{"compound": "non-crystalline In-Zn oxide of metal composition In:Zn = 1:3", "system": "O atom (neighbours Zn at 1.93 Å (which has 3 O), Zn at 2.02 Å (4 O), Zn at 2.05 Å (4 O), In at 2.09 Å (5 O); 2.41 Å from the defect) at interstitial H (charge 0; as H on metal; nearest metals Zn at 1.7 Å, Zn at 1.8 Å, Zn at 2.5 Å, Zn at 2.8 Å and Zn at 2.8 Å)", "method": "LAK on r²SCAN geometries", "remark": "a learned potential made the glass; the structure isn't a minimum in HSE06; this form is never the stable one in HSE06", "isotropic hyperfine interaction constant of the ¹⁷O nucleus [MHz]": -19.4, "principal value of A(¹⁷O) with the smallest magnitude [MHz]": -7.0, "intermediate-magnitude principal value of the ¹⁷O hyperfine tensor [MHz]": -7.2, "largest-magnitude ¹⁷O A-tensor principal component [MHz]": -43.9}
{"compound": "In-Ga-Zn oxide (amorphous, 5:1:6 metal atomic ratio)", "system": "O atom (neighbours Ga at 1.82 Å (which has 3 O), Zn at 1.94 Å (4 O), Zn at 1.96 Å (4 O); 3.13 Å from the defect) at an O vacancy holding one H (charge 0; as H on metal; the missing O was bonded to 3 In and 1 Ga; nearest metals In at 2.2 Å, Ga at 2.5 Å, In at 2.7 Å, In at 2.9 Å and Zn at 3.4 Å)", "method": "r²SCAN", "remark": "not checked against measurements; a learned potential made the glass; it may ionize in a larger cell; this form is never the stable one in HSE06", "isotropic hyperfine interaction constant of the ¹⁷O nucleus [MHz]": -64.7, "principal value of A(¹⁷O) with the smallest magnitude [MHz]": -51.4, "intermediate-magnitude principal value of the ¹⁷O hyperfine tensor [MHz]": -52.2, "largest-magnitude ¹⁷O A-tensor principal component [MHz]": -90.6}
{"compound": "non-crystalline In-Zn oxide of metal composition In:Zn = 1:1", "system": "O atom (neighbours In at 2.13 Å (which has 5 O), In at 2.14 Å (6 O), In at 2.18 Å (4 O), Zn at 2.23 Å (4 O); 2.82 Å from the defect) at an O vacancy (charge +1; the missing O was bonded to 3 In and 1 Zn; nearest metals In at 2.1 Å, In at 2.5 Å, Zn at 2.6 Å, In at 2.9 Å and Zn at 3.4 Å)", "method": "HSE06 on r²SCAN geometries", "remark": "not checked against measurements; a learned potential made the glass; it may ionize in a larger cell; this form is never the stable one in HSE06", "isotropic hyperfine interaction constant of the ¹⁷O nucleus [MHz]": -71.7, "principal value of A(¹⁷O) with the smallest magnitude [MHz]": -60.5, "intermediate-magnitude principal value of the ¹⁷O hyperfine tensor [MHz]": -60.8, "largest-magnitude ¹⁷O A-tensor principal component [MHz]": -93.8}
{"compound": "In-Ga-Zn oxide (amorphous, 1:3:2 metal atomic ratio)", "system": "O atom (neighbours Ga at 1.79 Å (which has 3 O), Ga at 1.99 Å (5 O), In at 2.14 Å (5 O); 2.1 Å from the defect) at an O vacancy (charge +1; the missing O was bonded to 2 Ga and 1 Zn; nearest metals Zn at 2.0 Å, Ga at 2.3 Å, Ga at 2.4 Å, Ga at 3.0 Å and In at 3.4 Å)", "method": "r²SCAN", "remark": "not checked against measurements; a learned potential made the glass; this form is never the stable one in HSE06", "isotropic hyperfine interaction constant of the ¹⁷O nucleus [MHz]": -70.0, "principal value of A(¹⁷O) with the smallest magnitude [MHz]": -57.0, "intermediate-magnitude principal value of the ¹⁷O hyperfine tensor [MHz]": -57.0, "largest-magnitude ¹⁷O A-tensor principal component [MHz]": -97.0}
{"compound": "non-crystalline Ga-Zn oxide of metal composition Ga:Zn = 5:1", "system": "O atom (neighbours Ga at 1.84 Å (which has 4 O), Ga at 1.89 Å (5 O), Ga at 2.03 Å (5 O); H at 1.88 Å; 1.88 Å from the defect) at interstitial H (charge 0; as H on metal; nearest metals Ga at 2.0 Å, Ga at 2.4 Å, Ga at 2.9 Å, Ga at 3.0 Å and Ga at 3.0 Å)", "method": "LAK on r²SCAN geometries", "remark": "a learned potential made the glass; this form is never the stable one in HSE06", "isotropic hyperfine interaction constant of the ¹⁷O nucleus [MHz]": -89.0, "principal value of A(¹⁷O) with the smallest magnitude [MHz]": -64.0, "intermediate-magnitude principal value of the ¹⁷O hyperfine tensor [MHz]": -64.0, "largest-magnitude ¹⁷O A-tensor principal component [MHz]": -138}
{"compound": "amorphous Ga-Zn oxide (Ga:Zn = 2:1)", "system": "O atom (neighbours Ga at 1.86 Å (which has 5 O), Zn at 1.90 Å (4 O), Zn at 1.92 Å (3 O); 5.41 Å from the defect) at an O vacancy holding one H (charge 0; as H on metal; the missing O was bonded to 2 Ga and 1 Zn; nearest metals Zn at 1.8 Å, Ga at 1.8 Å, Ga at 2.4 Å, Ga at 3.0 Å and Ga at 3.3 Å)", "method": "r²SCAN", "remark": "not checked against measurements; a learned potential made the glass; this form is never the stable one in HSE06", "isotropic hyperfine interaction constant of the ¹⁷O nucleus [MHz]": -65.4, "principal value of A(¹⁷O) with the smallest magnitude [MHz]": -56.1, "intermediate-magnitude principal value of the ¹⁷O hyperfine tensor [MHz]": -56.5, "largest-magnitude ¹⁷O A-tensor principal component [MHz]": -83.5}
{"compound": "amorphous Ga-Zn oxide (Ga:Zn = 1:2)", "system": "O atom (neighbours Ga at 1.83 Å (which has 3 O), Zn at 1.92 Å (4 O), Zn at 1.97 Å (4 O); 3.63 Å from the defect) at an O vacancy holding one H (charge 0; as H on metal; the missing O was bonded to 1 Ga and 3 Zn; nearest metals Ga at 2.0 Å, Zn at 2.0 Å, Zn at 2.3 Å, Zn at 2.6 Å and Ga at 3.5 Å)", "method": "LAK on r²SCAN geometries", "remark": "not checked against measurements; a learned potential made the glass; this form is never the stable one in HSE06", "isotropic hyperfine interaction constant of the ¹⁷O nucleus [MHz]": -75.0, "principal value of A(¹⁷O) with the smallest magnitude [MHz]": -62.0, "intermediate-magnitude principal value of the ¹⁷O hyperfine tensor [MHz]": -62.0, "largest-magnitude ¹⁷O A-tensor principal component [MHz]": -100}
{"compound": "In-Ga-Zn oxide (amorphous, 3:2:1 metal atomic ratio)", "system": "O atom (neighbours Ga at 1.86 Å (which has 4 O), In at 2.13 Å (4 O), In at 2.44 Å (6 O), In at 2.44 Å (6 O); 2.93 Å from the defect) at an O vacancy (charge +1; the missing O was bonded to 3 In and 1 Ga; nearest metals In at 1.9 Å, In at 2.3 Å, In at 2.5 Å, Ga at 2.8 Å and In at 3.8 Å)", "method": "LAK on r²SCAN geometries", "remark": "not checked against measurements; a learned potential made the glass; it may ionize in a larger cell; this form is never the stable one in HSE06", "isotropic hyperfine interaction constant of the ¹⁷O nucleus [MHz]": -53.1, "principal value of A(¹⁷O) with the smallest magnitude [MHz]": -41.8, "intermediate-magnitude principal value of the ¹⁷O hyperfine tensor [MHz]": -42.1, "largest-magnitude ¹⁷O A-tensor principal component [MHz]": -75.3}
{"compound": "In-Ga-Zn oxide (amorphous, 1:2:1 metal atomic ratio)", "system": "O atom (neighbours Ga at 1.91 Å (which has 3 O), In at 2.16 Å (6 O), In at 2.26 Å (5 O); 2.95 Å from the defect) at an O vacancy (charge +1; the missing O was bonded to 1 In, 2 Ga and 1 Zn; nearest metals Ga at 1.8 Å, In at 1.9 Å, Ga at 2.5 Å, Zn at 2.6 Å and Ga at 3.8 Å)", "method": "r²SCAN", "remark": "not checked against measurements; a learned potential made the glass; this form is never the stable one in HSE06", "isotropic hyperfine interaction constant of the ¹⁷O nucleus [MHz]": -53.0, "principal value of A(¹⁷O) with the smallest magnitude [MHz]": -39.3, "intermediate-magnitude principal value of the ¹⁷O hyperfine tensor [MHz]": -39.7, "largest-magnitude ¹⁷O A-tensor principal component [MHz]": -79.9}
{"compound": "low-density a-InGaZnO4 (ρ = 5.24 g/cm³)", "system": "O atom (neighbours In at 2.10 Å (which has 4 O), In at 2.11 Å (6 O), In at 2.15 Å (5 O); 3.28 Å from the defect) at an O vacancy (charge +1; the missing O was bonded to 1 In and 2 Zn; nearest metals Zn at 1.7 Å, In at 2.2 Å, Zn at 2.3 Å, Zn at 3.7 Å and In at 4.0 Å)", "method": "LAK on r²SCAN geometries", "remark": "not checked against measurements; a learned potential made the glass; this form is never the stable one in HSE06", "isotropic hyperfine interaction constant of the ¹⁷O nucleus [MHz]": -72.0, "principal value of A(¹⁷O) with the smallest magnitude [MHz]": -56.0, "intermediate-magnitude principal value of the ¹⁷O hyperfine tensor [MHz]": -57.0, "largest-magnitude ¹⁷O A-tensor principal component [MHz]": -102}
{"compound": "non-crystalline In-Zn oxide of metal composition In:Zn = 1:2", "system": "O atom (neighbours Zn at 1.97 Å (which has 4 O), Zn at 2.14 Å (4 O), In at 2.25 Å (6 O), In at 2.34 Å (5 O), In at 2.62 Å (6 O); 2.53 Å from the defect) at interstitial H (charge 0; as H on metal; nearest metals Zn at 1.8 Å, Zn at 2.0 Å, In at 2.2 Å, Zn at 3.1 Å and Zn at 3.1 Å)", "method": "HSE06 on r²SCAN geometries", "remark": "a learned potential made the glass; the structure isn't a minimum in HSE06; this form is never the stable one in HSE06", "isotropic hyperfine interaction constant of the ¹⁷O nucleus [MHz]": -16.5, "principal value of A(¹⁷O) with the smallest magnitude [MHz]": -0.2, "intermediate-magnitude principal value of the ¹⁷O hyperfine tensor [MHz]": 0.2, "largest-magnitude ¹⁷O A-tensor principal component [MHz]": -49.5}
{"compound": "In-Ga-Zn oxide (amorphous, 4:2:3 metal atomic ratio)", "system": "O atom (neighbours Ga at 1.90 Å (which has 4 O), Ga at 1.92 Å (4 O), In at 2.17 Å (3 O); 3.79 Å from the defect) at an O vacancy holding one H (charge 0; as H on metal; the missing O was bonded to 2 In and 1 Zn; nearest metals In at 1.8 Å, Zn at 2.0 Å, In at 2.2 Å, In at 3.5 Å and Ga at 3.5 Å)", "method": "HSE06 on r²SCAN geometries", "remark": "not checked against measurements; a learned potential made the glass; it may ionize in a larger cell; this form is never the stable one in HSE06", "isotropic hyperfine interaction constant of the ¹⁷O nucleus [MHz]": -32.2, "principal value of A(¹⁷O) with the smallest magnitude [MHz]": -24.2, "intermediate-magnitude principal value of the ¹⁷O hyperfine tensor [MHz]": -24.3, "largest-magnitude ¹⁷O A-tensor principal component [MHz]": -48.1}
{"compound": "amorphous In-Ga-Zn oxide (In:Ga:Zn = 5:1:3)", "system": "O atom (neighbours Ga at 1.82 Å (which has 3 O), Zn at 2.01 Å (5 O), Zn at 2.02 Å (5 O), In at 2.40 Å (6 O); 2.68 Å from the defect) at an O vacancy (charge +1; the missing O was bonded to 2 In, 1 Ga and 1 Zn; nearest metals Ga at 1.8 Å, Zn at 2.0 Å, In at 2.5 Å, In at 3.0 Å and Ga at 3.5 Å)", "method": "HSE06 on r²SCAN geometries", "remark": "not checked against measurements; a learned potential made the glass; this form is never the stable one in HSE06", "isotropic hyperfine interaction constant of the ¹⁷O nucleus [MHz]": -20.4, "principal value of A(¹⁷O) with the smallest magnitude [MHz]": -9.3, "intermediate-magnitude principal value of the ¹⁷O hyperfine tensor [MHz]": -9.5, "largest-magnitude ¹⁷O A-tensor principal component [MHz]": -42.3}
{"compound": "In-Ga-Zn oxide (amorphous, 1:1:2 metal atomic ratio)", "system": "O atom (neighbours Zn at 1.94 Å (which has 3 O), Ga at 1.97 Å (4 O), Zn at 2.00 Å (4 O), Zn at 2.06 Å (4 O); 2.47 Å from the defect) at an O vacancy (charge +1; the missing O was bonded to 2 In and 2 Zn; nearest metals Zn at 1.8 Å, In at 2.2 Å, In at 2.5 Å, Zn at 2.6 Å and Ga at 3.3 Å)", "method": "LAK on r²SCAN geometries", "remark": "not checked against measurements; a learned potential made the glass; this form is never the stable one in HSE06", "isotropic hyperfine interaction constant of the ¹⁷O nucleus [MHz]": -53.0, "principal value of A(¹⁷O) with the smallest magnitude [MHz]": -46.3, "intermediate-magnitude principal value of the ¹⁷O hyperfine tensor [MHz]": -46.5, "largest-magnitude ¹⁷O A-tensor principal component [MHz]": -66.1}
{"compound": "non-crystalline Ga-Zn oxide of metal composition Ga:Zn = 1:5", "system": "O atom (neighbours Ga at 1.84 Å (which has 3 O), Zn at 2.00 Å (4 O), Zn at 2.04 Å (4 O), Zn at 2.22 Å (4 O); 2.8 Å from the defect) at an O vacancy (charge +1; the missing O was bonded to 1 Ga and 2 Zn; nearest metals Ga at 1.8 Å, Zn at 1.9 Å, Zn at 2.0 Å, Zn at 3.2 Å and Ga at 3.2 Å)", "method": "r²SCAN", "remark": "not checked against measurements; a learned potential made the glass; this form is never the stable one in HSE06", "isotropic hyperfine interaction constant of the ¹⁷O nucleus [MHz]": -50.8, "principal value of A(¹⁷O) with the smallest magnitude [MHz]": -38.0, "intermediate-magnitude principal value of the ¹⁷O hyperfine tensor [MHz]": -38.2, "largest-magnitude ¹⁷O A-tensor principal component [MHz]": -76.1}
{"compound": "In-Ga-Zn oxide (amorphous, 3:1:1 metal atomic ratio)", "system": "O atom (neighbours Ga at 1.87 Å (which has 3 O), In at 2.07 Å (4 O), In at 2.17 Å (5 O); 2.15 Å from the defect) at an O vacancy (charge +1; the missing O was bonded to 2 In and 1 Ga; nearest metals Ga at 1.9 Å, In at 2.2 Å, In at 2.6 Å, In at 3.5 Å and In at 3.7 Å)", "method": "HSE06 on r²SCAN geometries", "remark": "not checked against measurements; a learned potential made the glass; it may ionize in a larger cell; this form is never the stable one in HSE06", "isotropic hyperfine interaction constant of the ¹⁷O nucleus [MHz]": -125, "principal value of A(¹⁷O) with the smallest magnitude [MHz]": -119, "intermediate-magnitude principal value of the ¹⁷O hyperfine tensor [MHz]": -119, "largest-magnitude ¹⁷O A-tensor principal component [MHz]": -137}